Calculated properties

half-Heusler BiMgLi
functional: r²SCAN+rVV10
heat capacity per unit mass at constant volume and 298 K: 0.289 J/(g K)

Ca3Si2P4 [P21/c]
functional: DFT-r2SCAN
E_above_hull: 0.0 meV atom⁻¹
cohesive energy Ec: 4.28 eV/atom
density ρ: 2.53 g cm⁻³

double perovskite RuTbSr2O6
functional: DFT-r2SCAN
root-mean-square displacement of strontium atoms along a at 298 K: 0.087 angstrom
square root of the b-axis mean-square displacement of Sr at 298 K: 0.089 angstrom
u_rms,∥c(Sr, 298 K): 0.088 angstrom
root-mean-square displacement of terbium atoms along a at 298 K: 0.063 angstrom
square root of the b-axis mean-square displacement of Tb at 298 K: 0.062 angstrom
u_rms,∥c(Tb, 298 K): 0.064 angstrom

Ti3ZrPb4O12 [I4mm]
functional: DFT-r2SCAN
frequency of the strongest IR mode: 207 cm^-1
infrared intensity IIR of the strongest IR-active phonon: 9403 km/mol
total integrated IR intensity: 29438 km/mol
maximum polar-mode LO frequency ωLO: 835 cm^-1

TiAcAsO2 [Cmcm], for T = 300 K
functional: DFT-r2SCAN
remark: metallic, and in good metals electrons carry most of the heat; the lattice part leaves out scattering by electrons, so may be too high
intragrain lattice thermal conductivity along a for a grain size of 100 nm: 3.1 W m-1 K-1
lattice thermal conductivity along the b axis within a single 100 nm grain: 2.3 W m-1 K-1
κL along c in a single 100 nm grain: 2.9 W m-1 K-1

Zn7MgO8 [P3m1]
functional: r²SCAN + spin-orbit coupling
intrinsic carrier concentration ni at T = 900 K: 5.9e+15 per cm³

CuVO4 [Imma], holes
functional: r²SCAN + spin-orbit coupling
remark: The undoped crystal's own electrons and holes change the coefficient by 10 μV/K or more up to 10¹⁹ per cm³ at 600 K and up to 10²⁰ at 900 K, and the second set's often at heavier doping and lower temperature too. Those values hang on the gap, and on giving electrons and holes the same relaxation time. r2SCAN usually makes a gap too narrow. HSE06 gives these bands a gap of 1.88 eV
Seebeck coefficient at 900 K and a carrier concentration of 1e+18 cm⁻³: 76 μV/K
Seebeck coefficient at 900 K and a carrier concentration of 1e+19 cm⁻³: 94 μV/K
Seebeck coefficient at 900 K and a carrier concentration of 1e+20 cm⁻³: 223 μV/K
Seebeck coefficient at 900 K and a carrier concentration of 1e+21 cm⁻³: 194 μV/K

Zn6VO16P3 [P1], p-type transport
functional: r²SCAN + spin-orbit coupling
remark: The holes are so heavy that they may hop rather than move in bands, which the calculation assumes
Seebeck coefficient at 600 K and a carrier concentration of 1e+18 cm⁻³: 782 μV/K
Seebeck coefficient at 600 K and a carrier concentration of 1e+19 cm⁻³: 584 μV/K
Seebeck coefficient at 600 K and a carrier concentration of 1e+20 cm⁻³: 386 μV/K
Seebeck coefficient at 600 K and a carrier concentration of 1e+21 cm⁻³: 190 μV/K

Ni2P [P-62m]
functional: DFT-r2SCAN
ρ(300 K): 41.0 μΩ·cm
experimental value: resistivity = 32 μΩ cm (293 K)

InPSe2S2 [P1], for T = 300 K
functional: r²SCAN+rVV10
κL: 3.0 W m-1 K-1
lattice thermal conductivity κ_pure of isotopically pure material: 3.0 W m-1 K-1
phonon thermal conductivity κph in grains of size 100 nm: 1.9 W m-1 K-1
lattice thermal diffusivity αL: 2.1 mm²/s
constant-volume volumetric heat capacity ρc_v: 1.42 MJ/(m³ K)
heat-capacity-weighted anharmonic linewidth (% of frequency): 1.3

Re3N [P-6m2]
functional: DFT-r2SCAN
ħω_p: 6.3 eV
root mean square electron velocity on the Fermi surface: 0.66 ×10⁶ m/s
electron–phonon coupling-weighted log-average phonon energy ħω_log: 24 meV
coupling-weighted RMS phonon energy: 33 meV
EPC constant λ × second moment of the phonon energy ⟨ω²⟩: 530 meV²
phonon energy at 50% of the integrated e-ph coupling strength λ: 22 meV

Na(CH4ON2)Cl·H2O [C2]
functional: r²SCAN and r²SCAN+rVV10
optical dielectric constant: 2.31
vibrational part of the static dielectric constant: 1.97
refractive index: 1.52
optical birefringence: 0.080
sub-gap reflectivity R: 0.043
optical polarizability: 10.1 Å³ per formula unit